the aqueous conversion of [In(C2H4N4)(H2O)5]³⁺ (octahedral, singlet, ligand bound by 1 ring N, protonated at ring N) to [In(C2H4N4)(H2O)6]³⁺ (pentagonal bipyramidal, singlet, ligand bound by 1 ring N, protonated at ring N), balanced by liquid water; ligand, in any protonation state: 3-amino-1,2,4-triazole
functional: LC-ωPBE-D3(BJ)/SMD//B3LYP-D4 with no outer waters
remark: not checked against measurements
standard Gibbs energy change at 25 °C: 27.8 kJ/mol

Al₂O₃(0001) (α phase, clean surface), Si atom (bonded to 2 H and 2 Cl) of intact adsorbed SiH2Cl2, at a coverage of 0.73/nm²
functional: r2SCAN+rVV10
remark: at best metastable, as a reacted form is lower
shortest bond length Si-H: 1.46 Å
longest bond length Si-H: 1.47 Å
shortest bond length Si-Cl: 2.09 Å
longest bond length Si-Cl: 2.10 Å
height above the adsorbate-free surface's top heavy atom: 2.8 Å

Σ9 (221)[1-10] symmetric tilt grain boundary in rock-salt ZrN
functional: r²SCAN
remark: not checked against measurements
work of separation to the crystal's plain, relaxed faces: 3.02 J/m²
work of cleaving the perfect crystal on the boundary's planes: 5.17 J/m²

AlN, aluminum–nitrogen divacancy (VAl–VN), charge -2, atom: Al with 4 N at 1.78 to 1.92 Å, 3.1 Å from the defect
functional: r²SCAN
remark: the vacancy's electrons may be shared out unevenly
Bader charge of Al (ground state): 2.40 e
change in the Bader charge of Al (from the perfect crystal): 0.00 e

Si–O bond-breaking reaction in H₂SO₄-assisted aqueous hydrolysis of a low-k organosilicate, modeled by the Si(CH₃)(OH)₂-OSiH₃ cluster, 3 more waters included explicitly, 1 mol dm⁻³ etchant with its components already associated, proceeds associatively
functional: ωB97M-V/SMD//B3LYP-D4
remark: this method missed its lab check
Gibbs energy barrier at 25 °C (largest rise from the reactants or any minimum reached first): 76.3 kJ/mol
log10 of the Eyring rate per bond in s⁻¹ (25 °C, 1 mol/L of preassociated etchant): -0.6

As-substituted 4H-SiC (P63mc, 2.78% of C atoms replaced, dopant density 1.3×10²¹ cm⁻³), periodic neutral impurity centers of 3m symmetry, hexagonal site with a first shell of 4 Si, pristine r2SCAN lattice vectors, non-SOC calculation
functional: r²SCAN
remark: not checked against measurements; another form is close in energy, and other methods may prefer it
number of free electrons per dopant: 1

the reaction RuO(Cp)* → Ru(Cp)* + O* on Ru(10-15)
functional: RPBE//rev-vdW-DF2
activation barrier from the adsorbed reactant: 0.20 eV

(0001)-oriented wurtzite AlN between short-circuited (110)-oriented NbN electrodes, MFM stack with abrupt interfaces, single-domain FE of 8 cation layers, rock-salt-phase NbN strained to the FE lattice
functional: PBEsol on r2SCAN+rVV10 geometries
remark: not checked against measurements
out-of-plane electric field in the film (negative if it opposes the polarization): -3.7 MV/cm